First-principles data

crystal & space group & case & theory & result \\
\hline
AsB$_2$Ga$_2$N$_3$ & No. 25 & - & r2SCAN+rVV10 & V/N 14.2 Å³ per atom \\
Mo$_2$S$_6$W & - & two-dimensional (2D) nanosheet, in-plane ε$_{xx}$ = ε$_{yy}$ = +2.4% & PBE & electron affinity 4.62 eV \\
Ga$_2$NP & No. 164 & - & LDA & V/N 12.7 Å³ per atom \\
fcc elemental tin & - & under uniaxial strain of +2.4% in the [111] direction & RPBE+SOC & density of electronic states g(E) within roughly 0.2 eV on either side of the Fermi level 0.540 states/eV per atom; mean Fermi velocity ⟨v$_F$⟩ 14.78 10⁵ m/s \\